First-principles data

DFT-r2SCAN predicts that a neutral Ge vacancy defect in tetragonal SnGeSi in I$\bar{4}$m2, no. 119 (30-atom supercell) has an avg. 1NN radial relaxation around the defect (+ outward, − inward) of -0.482 Å and a largest host-atom relaxation distance of 1.892 Å.